Simulation summary

According to optPBE-vdW, LuIrAl in P-62m (remark: doubtful: it includes the strain energy of another functional's geometry) has a formation energy of -0.97 eV per atom. According to HSE06+D3, Xe in Fm-3m has a density ρ of 3.034 g/cm^3, an average nearest-neighbor distance ⟨dNN⟩ of 4.666 Å, an a of 6.599 Å and a mean distance between the xenon site and the 12 closest atoms of 4.666 Å. Experiment gives Xe (Fm-3m) a = 6.24 Å (fcc). Experiment gives Xe (fcc, Fm-3m) a density of 3.66 g/cm³ (88 K). According to DFT (PBEsol), pyrochlore Sc2Si2O7 in Fd-3m (shear strain of +6.75% between the [001] and [110] directions) has an electron effective mass m* of 2.21 m_0. At the HSE06+D3 level, C18H15NO2 in P2_1 (external pressure of 1.5 GPa) shows a computed Eg of 4.34 eV.